Computed values

manganese tantalate (P42/mnm); DFT-PBEsol; ρ: 8.146 g/cm³; mean distance to the closest neighbouring atom: 2.000 angstrom; lattice parameter a: 4.757 angstrom; length of lattice vector c: 9.238 angstrom; average distance from the Mn site to its 6 nearest neighbors: 2.132 angstrom; vs experiment: a = 4.773, c = 9.31 Å (trirutile); MnTa2O6 (tantalite, Pbcn): density 8.1 g/cm³
NbTaAg2O6 (P4/mmm); DFT-PBE; ρ: 7.637 g/cm³; mean distance to the closest neighbouring atom: 2.161 angstrom; lattice parameter a: 5.647 angstrom; length of lattice vector c: 3.993 angstrom; average distance from the Ag site to its 12 nearest neighbors: 2.823 angstrom
Pd6PtMn7 (P4/mmm); DFT-PBEsol; ρ: 10.03 g/cm³; mean distance to the closest neighbouring atom: 2.666 angstrom; lattice parameter a: 2.922 angstrom; length of lattice vector c: 23.62 angstrom; average distance from the Mn site to its 12 nearest neighbors: 2.752 angstrom
Ga2TeSe (P-3m1); PBE+D3(BJ); ρ: 5.276 g/cm³; mean distance to the closest neighbouring atom: 2.511 angstrom
TiCu2Ag (F-43m); DFT-PBE; ρ: 8.030 g/cm³; mean distance to the closest neighbouring atom: 2.668 angstrom; lattice parameter a: 6.162 angstrom; average distance from the Ti site to its 8 nearest neighbors: 2.668 angstrom
aluminum, under biaxial strain of -1% in the (001) plane; DFT-PBEsol; ρ: 2.813 g/cm³; mean distance to the closest neighbouring atom: 2.810 angstrom; minimum distance from Al to its nearest neighbors: 2.810 angstrom; largest Al–ligand distance in the first coordination shell: 2.831 angstrom; relative change in the (001) interplanar spacing: 0.469 %; vs experiment: unstrained Al (Fm-3m): density 2.7 g/cm³ (cast)
ScAlN2 (R-3m); DFT-PBE; ρ: 4.159 g/cm³; mean distance to the closest neighbouring atom: 2.127 angstrom; lattice parameter a: 3.055 angstrom; length of lattice vector c: 14.81 angstrom; average distance from the Al site to its 6 nearest neighbors: 2.100 angstrom
BiCuS2 (P3m1); DFT-PBEsol; ρ: 6.210 g/cm³; mean distance to the closest neighbouring atom: 2.381 angstrom; lattice parameter a: 3.818 angstrom; length of lattice vector c: 7.131 angstrom; mean distance between the S site and its first-shell neighbors: 2.253 angstrom; vs experiment: BiCuS2 (emplectite, Pnma): density 6.38 g/cm³
wurtzite mercury telluride (P63mc); DFT-PBE; ρ: 7.380 g/cm³; mean distance to the closest neighbouring atom: 2.881 angstrom; lattice parameter a: 4.701 angstrom; length of lattice vector c: 7.718 angstrom; average distance from the Hg site to its 4 nearest neighbors: 2.884 angstrom; vs experiment: HgTe (F-43m): density 8.17 g/cm³
ZnPbSeTe (R3m); DFT-PBEsol; ρ: 7.842 g/cm³; mean distance to the closest neighbouring atom: 2.838 angstrom; lattice parameter a: 4.131 angstrom; length of lattice vector c: 20.60 angstrom; average distance from the Pb site to its 6 nearest neighbors: 3.111 angstrom
cubic rubidium hexafluorosilicate (Fm-3m), under uniaxial strain of +1% in the [001] direction; DFT-PBE; ρ: 3.212 g/cm³; mean distance to the closest neighbouring atom: 2.021 angstrom; minimum distance from Rb to its nearest neighbors: 3.080 angstrom; largest Rb–ligand distance in the first coordination shell: 3.096 angstrom; mean transverse normal strain: -0.296 %; vs experiment: unstrained Rb2SiF6 (Fm-3m): density 3.3383 g/cm³ (293 K)
Cd2BaSb2 (Cmc21); DFT-PBEsol; ρ: 6.605 g/cm³; mean distance to the closest neighbouring atom: 2.993 angstrom; lattice parameter a: 4.561 angstrom; b-axis length: 18.78 angstrom; length of lattice vector c: 7.112 angstrom; mean distance between the Cd site and its first-shell neighbors: 3.255 angstrom